Computed values

AgZn2Ga [R3m], In substituting for Zn (site 1 of 2), 5.56% In
functional: PBEsol
DOS within ~0.4 eV of E_F: 0.280 states/eV per atom

palladium tin germanide Pd5SnGe [#123]
functional: r²SCAN+rVV10
DOS within ~0.4 eV of E_F: 0.204 states/eV per atom